Simulation summary

Formula, Symmetry, Case, Theory, Remark, Result, observed
B1 PbS, -, -, "r2SCAN, averaged at 300 K", -, mean hole effective mass mh* 0.17 m0, "hole mass = 0.1 m_e (halite, density-of-states)"
Cs3BN2, C2/c, -, r2SCAN+rVV10, -, net magnetic moment μ 0.0 Bohr magnetons per atom, -
NaCaBiSe3 (sodium calcium bismuth selenide), Cm, "gap: HSE06, wavelength: 1550, thickness: 500", r2SCAN+rVV10 with independent particles and HSE06's gap, -, ion-clamped dielectric constant within the independent-particle approximation (IPA) 8.87, -
RbVMoO6 (rubidium vanadium molybdenum oxide), Cc, -, r²SCAN, without LO-TO splitting, highest optical phonon frequency at Γ 941 1/cm, -
NiSi5P4, I-4, -, HSE06, -, calculated band-gap energy 0.7 eV, -
Cs3PO4, Pnma, nonmagnetic calculation, r²SCAN, -, "calculated smallest direct band-gap energy Eg,dir 4.26 eV", -
α-Bi2Ti4O11, -, -, HSE06, -, static dielectric constant 49, static permittivity = 51 (microwave dielectric ceramic)
Li2As, P-62c, -, r²SCAN, -, net magnetic moment μ 0.0 Bohr magnetons per atom, -